Simulation summary

S on C's site next to interstitial N in 4H-SiC [P63mc] (on the hexagonal site of C, net spin 1 μB at charge 0 and 0 μB at charge -1, in a metastable form at charge -1) was studied in HISS (remark: one charge is never the lowest (negative U); such values missed their lab check), where its vertical defect-to-conduction-band transition energy, initial charge -1 equals 0.62 eV and its E$_{em}$^vert (h⁺ capture, initial q = -1) equals 3.06 eV.